r2SCAN meta-GGA run on cubic MnN (manganese mononitride) (space group No. 216), (110) surface finished: vacuum work function = 4.51 eV
r²SCAN+rVV10 run on hexagonal Cu3As (tricopper arsenide) (space group No. 194), (10-10) surface finished: vacuum work function = 4.91 eV
r2SCAN meta-GGA run on tetragonal ScZr2N4(001) surface (space group No. 122) finished: vacuum work function = 3.64 eV
r²SCAN+rVV10 run on orthorhombic Y3Ge4Br(001) surface (space group No. 59) finished: vacuum work function = 3.42 eV
r²SCAN+rVV10 run on cubic CaB6 (calcium hexaboride) (space group No. 221), (111) surface finished: vacuum work function = 4.70 eV; vs experiment: CaB6 (Pm-3m): work function 2.86 eV (thermionic emitter)
r2SCAN meta-GGA run on cubic Mg13Cd4Al12(310) surface (space group No. 217) finished: vacuum work function = 3.95 eV
r2SCAN meta-GGA run on Mg2PtCu3 (space group R-3m), (02-21) surface finished: vacuum work function = 4.14 eV
r2SCAN meta-GGA run on tetragonal Sc2ON(101) surface (space group No. 141) finished: vacuum work function = 2.39 eV
r²SCAN+D4 run on monoclinic NbTeI(100) surface (space group No. 12) finished: vacuum work function = 4.86 eV
r2SCAN meta-GGA run on rhombohedral PmAl3(10-11) surface (space group No. 166) finished: vacuum work function = 3.22 eV
r2SCAN meta-GGA run on Fe5Pt4Au (space group P4/mmm), (001) surface finished: vacuum work function = 4.54 eV
r2SCAN meta-GGA run on trigonal Ta6In3C4(0001) surface (space group No. 164) finished: vacuum work function = 4.19 eV